DFT results

With r²SCAN, we obtain for LuPPt (space group P-6m2, hexagonal) a modulus of rigidity of 48 GPa and an elastic modulus (E) of 130 GPa.
Calculations on strontium metaborate (SrB2O4) (space group Pbcn, orthorhombic) with GGA-PBEsol yield a B_0 of 73 GPa.
Calculations on the AlHf2MgN4(001) surface (space group P4/mmm, tetragonal) with r²SCAN yield a surface formation energy of 1.5 J/m2.
With r²SCAN, we obtain for Ga2Ge2Ir2Ni (space group P4/mmm, tetragonal) a V/N of 15 A^3/atom.